Calculated properties

| crystal | system | functional | remark | molecular adsorption energy (negative if bound) [eV] |
|---|---|---|---|---|
| bare (100) face of TiN | tricarbonyl(trimethylenemethane)ruthenium adsorbed on a full inhibitor layer of acetylacetone (enol) (bound by Hacac → C5H7O2* + ½ H2; 3.4 per nm²), less one molecule per cell,, 1.78 nm² cell | r²SCAN+rVV10 | not checked against measurements; its electronic state is in doubt | -0.39 |
| disordered RuO2 layer on Ru(0001), with 3.8 OH per nm² (a model of ruthenium's native oxide) | H2 adsorbed, 1.57 nm² cell | RPBE//r²SCAN+rVV10 | not checked against measurements; its electronic state is in doubt; one patch of a glass that a learned potential made | 0.19 |
| amorphous Si3N4 with 4.3 NH2 and 4.3 NH per nm² | (diethylamino)trimethylsilane adsorbed, 1.16 nm² cell | HSE06-D3(BJ)//r²SCAN+rVV10 | not checked against measurements; one patch of a glass that a learned potential made; the slab has a lower form | -0.87 |
| bare Cu(111) surface | H2O adsorbed on a full inhibitor layer of aniline (bound by aniline → C6H6N* + ½ H2; 5.4 per nm²), 1.48 nm² cell | r²SCAN+rVV10 | this method missed its lab check on layers' densities and losses; the reference surface relaxed to a lower form | -0.21 |
| amorphous SiO2 with 4.1 OH per nm² | tetrakis(ethylmethylamido)hafnium adsorbed on a full inhibitor layer of trimethoxy(propyl)silane (bound by Si(nPr)(OMe)3 + H* → SiC5H13O2* + CH4O; 2.8 per nm²), less one molecule per cell,, 1.45 nm² cell | rev-vdW-DF2//r²SCAN+rVV10 | not checked against measurements; crowded by its periodic images; one patch of a glass that a learned potential made; the slab has a lower form | -1.01 |
| bare Ru(0001) surface | (cyclopentadienyl)tris(dimethylamido)hafnium adsorbed on a full inhibitor layer of ethanethiol (bound by EtSH → C2H5S* + ½ H2; 6.3 per nm²), less one molecule per cell,, 1.57 nm² cell | optB88-vdW//r²SCAN+rVV10 | not checked against measurements | -0.85 |
| wurtzite CoO(0001) with 5.7 bridging OH per nm² (a model of cobalt's native oxide) | Mo(CO)6 adsorbed, 1.40 nm² cell | optB88-vdW//r²SCAN+rVV10 | not checked against measurements; this method nearly closes the oxide's gap | -0.61 |
| bare W(110) surface | bis(diethylamino)silane adsorbed on a full inhibitor layer of (dimethylamino)trimethylsilane (bound by SiMe3(NMe2) → SiC5H14N* + ½ H2; 2.0 per nm²), less one molecule per cell,, 1.48 nm² cell | r²SCAN+rVV10 | not checked against measurements | -3.65 |
| OH-terminated amorphous TiO₂ (4.1 OH nm⁻²) | MoO2Cl2 adsorbed on a full inhibitor layer of ethanol (bound by EtOH + OH* → C2H5O* + H2O; 4.1 per nm²), less one molecule per cell,, 1.46 nm² cell | r²SCAN+rVV10 | not checked against measurements; one patch of a glass that a learned potential made | -1.50 |
| amorphous HfO2 with 6.7 OH per nm² | HfI4 adsorbed on a full inhibitor layer of butanethiol (bound by BuSH + OH* → C4H9S* + H2O; 3.3 per nm²), less one molecule per cell,, 1.19 nm² cell | optB88-vdW//r²SCAN+rVV10 | not checked against measurements; one patch of a glass that a learned potential made | -1.59 |
| bare Mo(110) surface | Mo(CO)6 adsorbed on a full inhibitor layer of CF3COOH (bound by CF3COOH → C2OF3* + O* + ½ H2; 3.9 per nm²), 1.54 nm² cell | optB88-vdW//r²SCAN+rVV10 | not checked against measurements | -0.75 |
| OH-terminated amorphous Al₂O₃ (7.2 OH nm⁻²) | MoO2Br2 adsorbed, 1.11 nm² cell | ωB97M-V//r²SCAN+rVV10 | not checked against measurements; includes a surface proton's move; one patch of a glass that a learned potential made; the slab has a lower form | -1.80 |
| OH-terminated a-MoO₃ (4.1 OH/nm²) as a model for molybdenum native oxide | tricarbonyl(trimethylenemethane)ruthenium adsorbed on a full inhibitor layer of 3-hexyne (bound by hexyne + H* → C6H11*; 2.7 per nm²), 1.46 nm² cell | rev-vdW-DF2//r²SCAN+rVV10 | not checked against measurements; one patch of a glass that a learned potential made | -0.47 |
| bare Pt(111) surface | dimethylbis(methylcyclopentadienyl)hafnium adsorbed, 1.07 nm² cell | RPBE//r²SCAN+rVV10 | not checked against measurements; a lower, reacted state exists; its electronic state is in doubt | 0.89 |
| Cu₂O(100) with bridging OH at an areal density of 5.6/nm², standing in for copper's native oxide | bis(ethylcyclopentadienyl)ruthenium adsorbed, 1.43 nm² cell | HSE06-D3(BJ)//r²SCAN+rVV10 | not checked against measurements | -1.25 |
| Si(100)-(2×1) with two H per dimer, one on each dimer atom | (dimethylamino)trimethylsilane adsorbed, 1.18 nm² cell | ωB97M-V//r²SCAN+rVV10 | not checked against measurements | -0.53 |